First-principles data

Crystal  Space group  Method  Remark  E_f [eV atom⁻¹]  measured
HfSiCSn  R3m  SevenNet-0 (machine-learned potential)  doubtful: it includes the strain energy of another functional's geometry  0.31  -
monoclinic Na₂TaNbN₄  #12  PBE  -  -0.86  -
ThMnSe3  Cmcm  LDA  not the ground state; doubtful: it includes the strain energy of another functional's geometry  -1.08  -
orthorhombic InB₂N₃  #63  PET-MAD-S 1.6 (machine-learned potential)  doubtful: it includes the strain energy of another functional's geometry  -0.46  -
cubic Ta₂MoLi  #225  PBEsol  -  0.24  -
hexagonal AuCuSn₂  #187  PBEsol  -  -0.16  -
SnGe3O8  C2/m  PBEsol  -  -1.76  -
hexagonal CaGe₂  #191  PBEsol  -  -0.42  -
orthorhombic SnCdSSe  #25  PET-OMat-S (machine-learned potential)  -  -0.38  -
trigonal In₃GaTe₂Se₂  #156  optB88-vdW  doubtful: it includes the strain energy of another functional's geometry  -0.40  -
monoclinic HfZr₃O₈  #15  PBEsol  -  -3.57  -
trigonal ZrTaN₂  #164  LAK  doubtful: it includes the strain energy of another functional's geometry  -1.13  -
rhombohedral NbSnO₄  #166  LDA  doubtful: it includes the strain energy of another functional's geometry  -2.40  -
Cs2Pt3S2Se2  Fmm2  PBEsol  -  -0.73  -
tetragonal SbMoN  #129  MACE-MPA-0 (machine-learned potential)  -  0.41  -
tetragonal LuNaSSe  #109  r2SCAN  -  -1.97  -
trigonal Mg₂ZnO₃  #164  r2SCAN  -  -2.46  -
monoclinic In₂GaSb₃  #9  r2SCAN  -  -0.22  -
tetragonal Ba₂NbSnO₆  #123  SevenNet-l3i5 (machine-learned potential)  -  -2.47  -
hexagonal AgSnN  #186  SCAN  doubtful: it includes the strain energy of another functional's geometry  0.40  -
Mn2Fe4HgGe  R-3m  LDA  not the ground state; doubtful  0.13  -
Mn3Fe2Ni5  P4/mmm  PBE  -  -0.01  -
hexagonal K₃Na₃Bi₂  #187  PBEsol  -  -0.35  -
CuAl2O4  Fd-3m  PBEsol  -  -2.36  formation enthalpy -1823 kJ/mol (298 K)